compound, space group, method, K_0 [GPa]
Ti₈Al₂C₃NO₂, "Cm, no. 8", MACE-MPA-0 (machine-learned potential), 149
Ta₅Pd, "P1̄, no. 2", r2SCAN meta-GGA, 211
Zr₂B, "C2/m, no. 12", r2SCAN meta-GGA, 127
Nb3C, Pmmn, PET-MAD-S 1.6 (machine-learned potential), 188